DFT results

compound & system & theory & remark & ¹⁷O quadrupole coupling constant (C_Q) [MHz] \\
\hline
amorphous InGaZnO$_{4}$ with a low mass density of 5.53 g cm⁻³ & O atom (bonded to 2 In and 2 Ga; 2.75 Å from the defect) at an O vacancy holding one H (charge -1; as H on metal; the missing O was bonded to 1 In and 2 Ga; nearest metals Ga at 1.6 Å, In at 2.1 Å, Ga at 2.5 Å, Zn at 3.4 Å and In at 3.5 Å) & LAK on r2SCAN geometries & such values missed their lab check; a learned potential made the glass; metals trap two of the electrons, and in HSE06 such forms are almost never as stable as charge +1; includes a lasting rearrangement of the glass & 2.08 \\